Interstitial Au at the extrinsic stacking fault on (111) in germanium (No. 227) (charge q = +1, vs. its ground-state bulk site) was studied in r2SCAN (VASP) (remark: not checked against measurements; the reference site may not be converged), where its site energy (10.2 Å from the fault's middle, beside 4 Ge) equals 0.255 eV and its site energy (11.5 Å from the fault's middle, beside 6 Ge) equals 0.021 eV. Within HSE06 on r2SCAN geometries (VASP), Se on Si's site at the single Shockley stacking fault (3,1) on (0001) in silicon carbide (No. 186) (4H, Zhdanov notation read toward the Si face, charge state 0, relative to the same defect on the bulk cubic site) (remark: not checked against measurements; a lower structure may be missing) is found to have a site energy (0.9 Å from the fault's middle towards the anion face, in cubic stacking) of 0.105 eV, a site energy (1.6 Å from the fault's middle towards the cation face, in hexagonal stacking) of 0.144 eV and a site energy (4.1 Å from the fault's middle towards the cation face, in hexagonal stacking) of -0.061 eV. Within HSE06 on r2SCAN geometries (VASP), interstitial Na at the coherent twin boundary on (111) in gallium arsenide (No. 216) (rotational twin, net charge +1, vs. its bulk ground-state site on whichever side of the polar twin plane is lower in energy) (remark: not checked against measurements; uncertain by about 0.005 eV from the potential step across the fault) is found to have a site energy (0.1 Å from the fault's middle towards the anion face, beside 3 As and 3 Ga) of -0.438 eV. Within PBEsol on rescaled r2SCAN geometries (VASP), interstitial Ag at the extrinsic stacking fault on (111) in silicon (No. 227) (charge q = +1, vs. its ground-state bulk site) (remark: not checked against measurements) is found to have a site energy (0.4 Å from the fault's middle, beside 4 Si) of -0.037 eV and a site energy (3.1 Å from the fault's middle, beside 6 Si) of -0.196 eV.